Calculations on W3Co on amorphous HfSiO4 with r²SCAN (remark: a learned potential made the glass; this method failed a lab check: effective work function on HfO₂) yield a Φ_m,eff of 4.236 eV.
Calculations on largely disordered AlNi in contact with amorphous Al2O3, with 4.5 O/nm² at the interface with r²SCAN (remark: a learned potential made the glass; this method failed its lab check) yield a Φ_m,eff of 4.169 eV.
With r²SCAN, we obtain for Cu3Si in contact with amorphous HfO2 (remark: a learned potential made the glass; this method failed a lab check: effective work function on HfO₂) a Φ_m,eff of 4.061 eV.
Calculations on largely disordered NbTl in contact with amorphous Al2O3, with 4.5 O/nm² at the interface with r²SCAN (remark: a learned potential made the glass; this method failed its lab check) yield a Φ_m,eff of 4.604 eV.